DFT results

formula, space group, case, functional, distance between the Ga-O neighbours that the load stretches most (at 10% tensile strain) [Å], distance between the Ga-O neighbours that the load stretches most (at 12.5% tensile strain) [Å]
Ga2O3, "R-3c, #167", "corundum-type structure, in tension along [10-10], other stresses relaxed", r²SCAN, 2.392, 2.536